Computed values

Br6CsK2Tl (R3) | r2SCAN+rVV10 | ⟨V_Bader⟩(Cs): 39.9 Å^3 | ⟨V_Bader⟩(K): 22.4 Å^3 | ⟨V_Bader⟩(Tl): 19.8 Å^3 | ⟨V_Bader⟩(Br): 43.9 Å^3